Simulation summary

Formula; Space group; Case; Method; Remark; Result
Cs2YScSe4; P-3m1; -; SevenNet-l3i5 (machine-learned potential); -; heat of formation -1.65 eV atom⁻¹
TiW₂MoCo₈; P3m1; -; GGA-PBEsol; -; net magnetic moment μ 0.10 Bohr magnetons per atom
Ru₃Ni; P4/mmm; -; vdW-DF-cx; -; "DOS within ~0.2 eV of EF 1.344 states/eV per atom; ⟨vF⟩ 3.875 10⁵ m/s"
Al₄BN₄P; R3m; -; r2SCAN meta-GGA; -; DOS within ~0.2 eV of EF 0.125 states/eV per atom
RuIrO4; Cmmm; +3% uniaxial strain along [010], other dimensions held; PET-OMat-S (machine-learned potential); -; "strain energy per atom 12.96 meV per atom; uniaxial normal stress (compression negative) 12.24 GPa"
Ta₂NbB₆; R-3m; -; PET-OMat-S (machine-learned potential); -; softest optical mode frequency at q = 0 (negative if unstable) 135.8 cm^-1
paramontroseite vanadium(IV) oxide; -; +2% uniaxial strain along [001]; BEEF-vdW; -; "DOS within ~0.4 eV of EF 0.509 states/eV per atom; spin polarization near the Fermi level 95.91 %; largest local magnetic moment (spin contribution) 1.050 μ_B"
TaGeSe₂; P6₃/mmc; -; SevenNet-l3i5 (machine-learned potential); without LO-TO splitting; highest phonon wavenumber at q = 0 (without LO–TO splitting) 311 cm^-1
HIrS2; Pmn21; -; GW (G0W0@r²SCAN); -; "strong-absorption onset (α = 10 μm⁻¹) 2.018 eV; index of refraction at 193 nm 2.051; k at 193 nm 1.239"
CrAs2Se6; R3; -; r²SCAN+rVV10; -; "mass density 4.870 g/cm³; average nearest-neighbor distance ⟨dNN⟩ 2.363 Å; a-axis lattice constant 6.290 Å; lattice parameter c 20.17 Å; average distance from the As site to its 4 nearest neighbors 2.361 Å"
IrNi₇Ge₄; P-3m1; -; optB88-vdW; doubtful: it includes the strain energy of another functional's geometry; heat of formation -0.20 eV atom⁻¹
MgGeO3; R3; -2.4% biaxial strain in the (0001) plane; GGA-PBEsol; -; electron band mass 0.33 m_e